Computed values

isolated V atom on Ru(0001) precovered with 1 ML of fcc-site H by r²SCAN+rVV10 => minimum adatom–H distance in the ground-state adsorption geometry 1.94 Å, vertical distance above the outermost atom of the clean surface, at the minimum-energy site 0.57 Å, net Bader charge at the lowest-energy adsorption site 1.09 e, size of the adatom's Hirshfeld spin moment at its lowest-energy binding site 0.00 μB
a single Os adatom on diamond(111), with one H on each top C atom by r²SCAN+rVV10 (remark: the adatom is metastable, as it's lower once it enters or rearranges the surface; it has partly or wholly broken a bond of the surface) => minimum adatom–H distance in the ground-state adsorption geometry 1.59 Å, vertical distance above the outermost atom of the clean surface, at the minimum-energy site 0.92 Å, net Bader charge at the lowest-energy adsorption site 0.34 e, size of the adatom's Hirshfeld spin moment at its lowest-energy binding site 1.87 μB